Within DFT-PBEsol, Fe on W's site at the 1/2⟨111⟩ edge dislocation in W (Im-3m) (Burgers vector 1/2⟨111⟩, line along ⟨112⟩, glide plane (110), one defect per 7.7 Å of line) is found to have a distance between Fe and its closest neighboring atom in the bulk of 2.71 Å, a Löwdin atomic charge on Fe (bulk) of 0.52 e and a Hirshfeld-projected atomic moment of iron at a bulk site, away from the dislocation of 2.18 μB.
the aqueous cleavage of the Si-H bond of Si(OSiH3)2(SiH3)-H (a cluster model of silicon's native oxide) by F⁻ (3 further explicit waters, etchant at 1 mol/L, associative path) was studied in ωB97M-V/SMD//B3LYP-D4 (remark: this method missed its lab check), where its ΔG of the reactant complex vs. separated reactants (25 °C) equals 22.6 kJ mol⁻¹, its ΔG_IM relative to the sum of the isolated reactants (adduct intermediate, T = 25 °C) equals 19.8 kJ mol⁻¹, its Gibbs free energy of TS2 (Si–H bond cleavage with H transfer) relative to the separated reactants at 25 °C equals 71.4 kJ mol⁻¹ and its product-complex free energy at 25 °C, referenced to the free reactants equals -65.8 kJ mol⁻¹.
delta-Ga3Ni5 (with the a axis shorter than b) was studied in DFT (r2SCAN) (remark: not checked against measurements), where its resistivity–mean free path product for transport along a, constant-λ approximation equals 11.1 ×10⁻¹⁶ Ω m², its resistivity–mean free path product for transport along b, constant-λ approximation equals 16.5 ×10⁻¹⁶ Ω m², its ρλ along the c axis at constant λ equals 12.5 ×10⁻¹⁶ Ω m² and its orientation-averaged ρ₀λ figure of merit in the constant-mean-free-path approximation equals 13.0 ×10⁻¹⁶ Ω m².
BiPd (P2_1/c) (r2SCAN structure, axes a < c < b) was studied in DFT-PBEsol, where its ρ×λ figure of merit (constant mean free path, from the isotropic average of the conductivity tensor) equals 14.7 ×10⁻¹⁶ Ω m².
Within r2SCAN ΔSCF on r2SCAN+rVV10 geometries, a surface Ru atom (bonded to 9 Ru, and to O and C of the adsorbate; 1.2 Å below the adsorbate-free surface's top heavy atom; one of 3 alike) beside intact adsorbed W(CO)6 on (2×2)-O_hcp/Ru(0001) at θ_O = 0.25 (coverage 0.99 per nm²) (remark: its lab check passed, but had no case like this; at best metastable, as a reacted form is lower) is found to have a Ru 3d5/2 core-level binding energy (CLBE, Fermi-level reference, aligned to one measured peak) of 279.86 eV, an E_B(Ru 3d5/2) − E_B(substrate Ru 3d5/2) of -0.14 eV, a Ru 3d5/2 BE shift from the substrate line (initial-state part only) of -0.14 eV and a final-state relaxation term in BE(Ru 3d5/2) − BE(substrate Ru 3d5/2) of 0.00 eV.
gaseous TiCl3Br (name: bromotrichlorotitanium) was studied in ωB97X-D3(BJ), where its ZPVE equals 0.152 eV, its lowest harmonic vibrational frequency equals 102 cm⁻¹ and its highest harmonic vibrational frequency equals 522 cm⁻¹.
gaseous Si(CH2tBu)F3 (name: trifluoro(neopentyl)silane) was studied in ωB97M-V without VV10//ωB97X-D3(BJ), where its dipole moment equals 2.71 D.
Within ωB97M-V/SMD//B3LYP-D4, the breaking of the Si-O bond in a cluster model of SiO2, Si(OH)F2-OSi(OH)3, by HF with H3O⁺ participation in the aqueous phase (3 further explicit waters, etchant at 1 mol/L, its parts already together, associative path) (remark: this method missed its lab check) is found to have a ΔG of the reactant complex vs. separated reactants (25 °C) of 20.7 kJ mol⁻¹, a ΔG_TS1 relative to the sum of the isolated reactants (Si–F bond making, T = 25 °C) of 36.2 kJ mol⁻¹, a free-energy difference at 25 °C (first intermediate, an adduct, minus separated reactants) of 15.4 kJ mol⁻¹, a Gibbs free energy of the second transition state (H transfer) relative to the separated reactants at 25 °C of 34.2 kJ mol⁻¹, a G(INT2, adduct) − G(separated reactants) at 25 °C of 32.3 kJ mol⁻¹ and a G(TS3, Si-O breaking) − ΣG(isolated reactants) at 25 °C of 36.5 kJ mol⁻¹.
A Ga-site vacancy neighboring H in an interstitial position in hexagonal gallium(III) nitride (charge 0, spin 1, about Cs symmetry) was studied in PBEsol on HSE06 geometries, where its sum of Ga atomic spin populations equals 0.01 electrons, its sum of H atomic spin populations equals 0.01 electrons and its sum of N atomic spin populations equals 1.98 electrons.
The initial uptake of tetrakis(dimethylamido)molybdenum after the inhibitor (dimethylamino)trimethylsilane (100 Pa; a full layer wherever it stays) on clean Mo(110) vs. a-Si3N4 bearing 4.3 NH2/nm² and 4.3 NH/nm² (precursor at 10 Pa) was studied in transition-state theory on rev-vdW-DF2//r2SCAN+rVV10 (no better than guessing on published processes) (remark: this method missed its lab check on sticking probabilities; first steps on ideal surfaces, not a film's selectivity; one patch of a glass that a learned potential made; the reference surface relaxed to a lower form; the slab has a lower form; this approach missed its lab check on selectivity; uptake on Mo(110) may be too high), where its log10(R_Mo(110)/R_Si3N4) for uptake at 150 °C equals -11.5, its log10(R_Mo(110)/R_Si3N4) for uptake at 250 °C equals -9.8 and its log10(R_Mo(110)/R_Si3N4) for uptake at 350 °C equals -8.6.
the gas-phase EI fragmentation CCl2BrI + e⁻ → [CCl2I]⁺ + Br + 2e⁻ was studied in CCSD(T)//ωB97X-D3(BJ), where its 0 K thermochemical threshold energy equals 10.04 eV.
Within HSE06 on r2SCAN geometries, an O atom (bonded to 2 Ga and 1 Zn; 3.99 Å from the defect) at interstitial H (charge +1; as a hydroxyl; nearest metals Ga at 2.5 Å, Zn at 2.6 Å, Ga at 2.8 Å, Ga at 3.4 Å and Zn at 3.5 Å) in amorphous gallium zinc oxide with an atomic Ga:Zn ratio of 5:1 (remark: such values missed their lab check; a learned potential made the glass; includes a lasting rearrangement of the glass) is found to have a ¹⁷O QCC (C_Q) of 5.68 MHz.
Within RPA+rSE@PBEsol//r2SCAN+rVV10, SiMe3Cl adsorbed on amorphous SiO2 with 4.1 Si-CH3 per nm² (coverage 0.69 per nm², intact) (remark: not checked against measurements; one small patch, and a learned potential made the glass) is found to have an E_ad (negative values indicate attraction to the surface) of -0.42 eV.
Within LAK on r2SCAN geometries, an H atom (neighbours Zn at 1.60 Å (which has 3 O), Zn at 1.70 Å (3 O); nearest O at 2.72 and 2.73 Å) at an O vacancy holding one H (charge 0; as H on metal; the missing O was bonded to 4 Zn; nearest metals Zn at 1.7 Å, Zn at 2.1 Å, Zn at 2.2 Å, Zn at 2.7 Å and Ga at 3.2 Å) in amorphous Ga-Zn oxide (Ga:Zn = 1:5) (remark: not checked against measurements; a learned potential made the glass; it may ionize in a larger cell; this form is never the stable one in HSE06) is found to have a ¹H a_iso of 50.1 MHz, a ¹H A-tensor principal value (smallest by absolute value) of 45.4 MHz, a ¹H A-tensor principal value (middle by absolute value) of 45.5 MHz and a strongest principal hyperfine coupling to the hydrogen-1 nucleus of 59.4 MHz.
the gas-phase reaction Mg(NH2)2 → Mg(NH2) + NH2 was studied in a collision-limit estimate on ωB97M-V//PBE0-D3(BJ) (remark: not checked against measurements), where its log10(k∞,max/s⁻¹) at 200 °C equals -21.9, its log10(k∞,max/s⁻¹) at 300 °C equals -15.1 and its log10(k∞,max/s⁻¹) at 400 °C equals -10.3.
Within rev-vdW-DF2, the Langmuir–Hinshelwood step cyclo[C(CC)CHCHCHCHCH](a) + O(a) → cyclo[C(CC)CCHCHCHCH](a) + OH(a) over Mo(111) (remark: this method missed its lab check) is found to have an activation barrier with respect to the separately adsorbed reactants of 1.20 eV.
Within r2SCAN ΔSCF, Si substituting for Ga neighboring an In-site vacancy in IGZO (P2/m) (Ga and Zn ordered in rows, charge -2, on the In site with 6 O at 2.15 to 2.21 Å, atom: O with 1 Si at 1.65 Å and 2 Zn at 2.04 to 2.05 Å, 1.7 Å from the defect) (remark: such values missed their lab check) is found to have an O 1s BE shift referenced to the same crystallographic site in the pristine host of 0.16 eV, an O 1s core-level binding energy shift relative to the average over O sites in the perfect crystal of 0.23 eV, an initial-state term of ΔE_B(O 1s) (defective minus perfect crystal, same site) of -0.22 eV and a final-state relaxation contribution to the O 1s BE shift from the perfect-lattice value at the same site of 0.38 eV.
Within PBE0-D3(BJ), gaseous Co(MeCp)(chd) (chd: 1,3-cyclohexadiene) is found to have a shortest centre–ligand Co–C bond length of 1.953 Å, a longest Co–C coordination distance at the Co center of 2.083 Å, an intrinsic atomic orbital partial charge on the central cobalt of 0.85 e and an atoms-in-molecules (AIM) charge of the central Co atom of 0.66 e.
Within DFT-PBEsol, vacancy-compensated Si-doped zinc-blende GaN (Si on 12.5% and vacancies on 4.17% of cation sites) (stress-free, one quasi-random Ga40Si6N48 cell) (remark: not checked against measurements) is found to have a total energy difference with respect to the wurtzite phase of 12.4 meV per formula unit.
C on O's site in hexagonal La2O3 (P-3m1) (charge -1, spin 1/2, on the O site with 6 La at a mean 2.73 Å, about D3d symmetry, nucleus: O with 4 La at 2.35 to 2.39 Å, 3.2 Å from the atom with the most spin, mean of 6 alike) was studied in r2SCAN on HSE06 geometries, where its ¹⁷O NQCC equals 0.13 MHz and its N↑ − N↓ in the atom's Voronoi cell equals 0.008 electrons.
Mo(110)/m-HfO2(010)/Mo(110) stack with an interstitial O (1.4 Å from the electrode's outer plane at interface 2, 9.4×10¹³ per cm²) was studied in DFT (r2SCAN) (remark: one site in one model; only its sign was checked against measurements), where its change in electron barrier height, ΔΦ_B,n (positive = higher EWF) equals 0.09 eV.
Within DFT-PBEsol, the (100) 180° DW in polar Pca21-phase HfO2 (with the tetragonal pattern reversed and the polar layers in register, strained across the polar axis by +1.5% along a and 0% along b) (remark: not checked against measurements) is found to have a domain wall formation energy (DWE) of 288.5 mJ/m², a domain-wall propagation barrier for one step of the whole wall, O crossing the cation plane of 30.2 mJ/m² and a ΔP across the wall, with O crossing the cation plane of 137.8 μC/cm².
HfCl4 adsorbed on a full inhibitor layer of acetylacetone (enol) (bound by Hacac + OH* → C5H7O2* + H2O; 2.8 per nm²), less one molecule per cell, on OH-terminated wz-CoO(0001), 5.7 bridge-bonded OH per nm², a model for cobalt's native oxide (1.40 nm² cell, gas at 10 Pa) was studied in transition-state theory on HSE06-D3(BJ)//r2SCAN+rVV10 (remark: not checked against measurements; with estimated vibrations), where its log10 θ_eq of the intact molecule at 250 °C, neglecting reactions equals 0.0.
Within DFT (r2SCAN), Sn on Si's site next to a vacancy of Si in diamond cubic Si (Fd-3m) (in the lowest form on its migration path) (remark: this method missed its lab check) is found to have a lowest eigenvalue of the elastic dipole tensor in charge state -1, with the Fermi level at the VBM (positive for lattice expansion) of -19.8 eV, an intermediate principal component of the defect elastic dipole in charge state -1, Fermi energy at the valence-band maximum, positive for a defect that expands the host of -2.4 eV and a highest principal component of the elastic dipole tensor, P_max (charge state -1, Fermi level at the valence band maximum, positive for expansion of the host) of 2.4 eV.
polar orthorhombic Hf0.5Zr0.5O2 (space group 29) with cation-site Sr at 6.25% and compensating O vacancies on 3.12% of the O sublattice ((111) film at 0% biaxial strain, one quasi-random Hf15Zr15Sr2O62 cell) was studied in r2SCAN+rVV10 (remark: not checked against measurements), where its calculated E_g (counting any defect levels) equals 4.0 eV.
The reaction SiH3* → SiH2* + H* (decomposition of an adsorbed fragment; the group's H moves to a surface C atom that is bonded to its site) at two bonded surface atoms (Si-SiH3 and bare C) on 4H-SiC(11-20) with all other sites capped by H (1.07 nm² cell) was studied in rev-vdW-DF2//r2SCAN+rVV10 (remark: not checked against measurements), where its E_rxn equals -0.56 eV.
polar orthorhombic Hf0.5Zr0.5O2 (space group 29) with cation-site La at 6.25% and compensating O vacancies on 1.56% of the O sublattice (stress-free, one quasi-random Hf15Zr15La2O63 cell, uniform polarization reversal through the tetragonal structure) was studied in r2SCAN+rVV10 (remark: the tetragonal structure is distorted), where its mean anion displacement between the two polarization states, relative to the cations equals 0.522 Å and its effective anion charge averaged over the switching path equals -1.96 e.
Within r2SCAN+rVV10, WCl5 adsorbed on a free monolayer of h-BN (coverage 0.74 per nm², intact) is found to have a d_min(W_ads···N_surf), nonbonded of 3.88 Å and a largest Δd(W-Cl) on adsorption of 0.055 Å.
H bound to a monovacancy in hafnium (P6_3/mmc) was studied in DFT (r2SCAN) (remark: not checked against measurements), where its common logarithm of the vacancy content per matrix atom that puts half of the H in H–vacancy complexes at 100 °C equals -7.1, its common logarithm of the vacancy content per matrix atom that puts half of the H in H–vacancy complexes at 400 °C equals -4.1 and its common logarithm of the vacancy content per matrix atom that puts half of the H in H–vacancy complexes at 800 °C equals -2.7.
the product complex for the gas-phase ligand-exchange reaction PtCl2(CO)2 + BH3 → PtHCl(CO)2 + BH2Cl (singlet) was studied in ωB97M-V//ωB97X-D3(BJ) (remark: not checked against measurements), where its ΔH(298 K) relative to separated reactants equals -113.6 kJ mol⁻¹.
the (021) twin boundary in MnP-type NiSi was studied in DFT (r2SCAN), where its shortest Ni–Ni interatomic distance equals 2.51 Å, its smallest distance between an nickel atom and any silicon atom equals 2.21 Å and its shortest Si–Si interatomic distance equals 2.45 Å.
Cl on O's site in amorphous In-Ga-Zn oxide (In:Ga:Zn = 1:3:6) (at an O site originally bonded to Ga at 1.82 Å, Ga at 1.83 Å, Zn at 1.98 Å, Fermi level at the conduction band minimum, against ½Cl2 and ½O2) was studied in DD-PBE0 (remark: a learned potential made the glass; not checked against measurements; one site in one model; the ion has left its site, so it's more like an interstitial near a neutral vacancy), where its formation energy in charge state -1 equals 2.50 eV.